First-principles data

compound; case; method; remark; ionization energy averaged over both surfaces [eV]; EA (average of both surfaces) [eV]; calculated bandgap energy (counting any surface states) [eV]
freestanding (001)-oriented antipolar Pbca Hf0.5Zr0.5O2 thin film with a thickness of 6 cation layers; clean slab, Hf and Zr on alternating planes, indexed to a 10.0 × 5.2 × 5.1 Å bulk cell; r²SCAN+rVV10; "not checked against measurements; the k-mesh can miss a band edge"; 7.07; 3.09; 3.98